CaZn in Cmcm by optB88-vdW -> mean density of states in a window of roughly ±0.4 eV centred on EF 0.782 states/eV per atom
Cu2CdGeS4 in Ama2 by PBEsol+D3(BJ) -> mean density of states in a window of roughly ±0.4 eV centred on EF 0.388 states/eV per atom
FeCu2Al4 in R-3m, R-3m ordered phase, 100% dissimilar pairs by r2SCAN meta-GGA (remark: doubtful: the average over energy may be far from the value at the Fermi level itself, and can even change the other way) -> mean density of states in a window of roughly ±0.4 eV centred on EF 0.344 states/eV per atom
Ti2FeIr2CuGa2 in I-4 by DFT-LDA -> mean density of states in a window of roughly ±0.4 eV centred on EF 0.404 states/eV per atom
C6H12AgN2O8 in P-1 by EV93 -> mean density of states in a window of roughly ±0.4 eV centred on EF 0.097 states/eV per atom
Mn14VCo in P4/mmm by DFT (PBEsol) -> mean density of states in a window of roughly ±0.4 eV centred on EF 1.430 states/eV per atom
Mg2Hf2SbAs in Cmcm, +1% biaxial strain in the (001) plane, other dimensions held by r2SCAN-L -> mean density of states in a window of roughly ±0.4 eV centred on EF 0.427 states/eV per atom
MnAuSe4 in P2/m, moments aligned in the same direction by DFT (PBEsol) -> mean density of states in a window of roughly ±0.4 eV centred on EF 0.404 states/eV per atom, spin polarisation of the electronic states near the Fermi level -48.17 %, largest atomic spin magnetic moment 2.234 μB
NbSi5CGe5 in P3m1 by GFN1-xTB (tight binding) (remark: doubtful: it relaxed to a cell whose proportions differ from the given one's by over 8%) -> mean density of states in a window of roughly ±0.4 eV centred on EF 0.899 states/eV per atom
Hf4ZrSe8Te2 in P3m1 by r2SCAN+rVV10 -> mean density of states in a window of roughly ±0.4 eV centred on EF 0.170 states/eV per atom
Ag5Te2Se in C2/c, -1.2% (001) biaxial strain by r2SCAN meta-GGA (remark: doubtful: the average over energy may be far from the value at the Fermi level itself, and can even change the other way) -> mean density of states in a window of roughly ±0.4 eV centred on EF 0.356 states/eV per atom
Y2ScZn6Al6 in Fmmm, -2.4% uniaxial strain along [001] by r2SCAN+rVV10 -> mean density of states in a window of roughly ±0.4 eV centred on EF 0.250 states/eV per atom, strain-induced change in total energy 5.502 meV per atom, uniaxial stress (tension positive) -4.265 GPa